- H_i in a-In-Ga-O (In:Ga = 2:1), structure 5, 180 atoms per cell, EF = EC, μ = ½E(H2): HISS (remark: a learned potential made the glass; the activation energy is too high, to judge by measurements) formation plus migration energy for long-range diffusion, from the lowest-energy site, charge state +1 0.34 eV
- interstitial H in amorphous In-Ga-Sn oxide (In:Ga:Sn = 4:1:1), mean over samples, Fermi level at the conduction band minimum, against ½H2: DD-PBE0 (remark: a learned potential made the glass; the activation energy is too high, to judge by measurements on In-Ga-Zn oxides) formation plus migration energy for long-range diffusion, from the lowest-energy site, charge state +1 0.17 eV
- H interstitial in amorphous In-Ga-Zn-O (In:Ga:Zn = 10:1:1), structure 4, 177 atoms per cell, EF = EC, μ = ½E(H2): HISS (remark: a learned potential made the glass; the activation energy is too high, to judge by measurements) formation plus migration energy for long-range diffusion, from the lowest-energy site, charge state +1 0.17 eV
- H interstitial in amorphous In-Ga-Zn-O (In:Ga:Zn = 4:2:3), structure 5, 168 atoms per cell, EF = EC, μ = ½E(H2): r2SCAN meta-GGA (remark: a learned potential made the glass; the activation energy is too high, to judge by measurements) formation plus migration energy for long-range diffusion, from the lowest-energy site, charge state +1 -0.02 eV
- H interstitial in low-density amorphous InGaZnO4 (4.75 g/cm³), structure 4, 168 atoms per cell, EF = EC, μ = ½E(H2): r2SCAN meta-GGA (remark: a learned potential made the glass; the activation energy is too high, to judge by measurements) formation plus migration energy for long-range diffusion, from the lowest-energy site, charge state +1 0.07 eV
- H interstitial in amorphous In-Ga-Mg-O (In:Ga:Mg = 1:1:1), structure 4, 154 atoms per cell, EF = EC, μ = ½E(H2): HSE06 (relaxed in HSE06) (remark: a learned potential made the glass; the activation energy is too high, to judge by measurements on In-Ga-Zn oxides) formation plus migration energy for long-range diffusion, from the lowest-energy site, charge state +1 0.71 eV
- H interstitial in amorphous In-Ga-Zn-O (In:Ga:Zn = 4:1:1), structure 7, 174 atoms per cell, EF = EC, μ = ½E(H2): HSE06 hybrid DFT (remark: a learned potential made the glass; the activation energy is too high, to judge by measurements; corrected for the glass's own relaxation) formation plus migration energy for long-range diffusion, from the lowest-energy site, charge state +1 -0.34 eV
- H_i in a-In-Ga-O (In:Ga = 1:1), structure 8, 180 atoms per cell, EF = EC, μ = ½E(H2): HSE06 hybrid DFT (remark: a learned potential made the glass; the activation energy is too high, to judge by measurements) formation plus migration energy for long-range diffusion, from the lowest-energy site, charge state +1 0.45 eV
- interstitial H in amorphous In-Ga-Zn oxide (In:Ga:Zn = 5:1:3), 168-atom sample no. 6, Fermi level at the conduction band minimum, against ½H2: r2SCAN meta-GGA (remark: a learned potential made the glass; the activation energy is too high, to judge by measurements) formation plus migration energy for long-range diffusion, from the lowest-energy site, charge state +1 -0.20 eV
- interstitial H in amorphous In-Si oxide (In:Si = 14:1), 152-atom sample no. 1, Fermi level at the conduction band minimum, against ½H2: DD-PBE0 (remark: a learned potential made the glass; the activation energy is too high, to judge by measurements on In-Ga-Zn oxides) formation plus migration energy for long-range diffusion, from the lowest-energy site, charge state +1 0.15 eV